[HSE06] CaLa2Zn (P4/mmm): formation energy per atom = -0.16 eV per atom
[MACE-MPA-0 (machine-learned potential)] V8Cr3W (C2/m): formation energy per atom = -0.03 eV per atom
[SevenNet-0 (machine-learned potential)] WCo2 (Immm): formation energy per atom = -0.11 eV per atom
[r2SCAN] KScS2 (P-3m1): formation energy per atom = -2.01 eV per atom
[MACE-MPA-0 (machine-learned potential)] MgSn3O4 (Cmcm): formation energy per atom = -1.52 eV per atom
[LDA] NbMo3C2N2 (P-3m1) (remark: doubtful: it includes the strain energy of another functional's geometry): formation energy per atom = -0.72 eV per atom
[r2SCAN+D3(BJ)] BaSrCa2Zn2Te6 (Amm2): formation energy per atom = -1.48 eV per atom
[rVV10] HfCoNiSi2 (I-4m2): formation energy per atom = -0.64 eV per atom
[LDA] Ti3Co2Ir3 (P-62m) (remark: doubtful: it includes the strain energy of another functional's geometry): formation energy per atom = -0.60 eV per atom
[PBEsol] ZnPt2Ga (I4/mmm): formation energy per atom = -0.58 eV per atom
[WC] BaSrFe2S6 (Fm-3m) (remark: doubtful: it includes the strain energy of another functional's geometry): formation energy per atom = -0.93 eV per atom
[PBEsol] Sr2Sc (I4/mmm): formation energy per atom = 0.28 eV per atom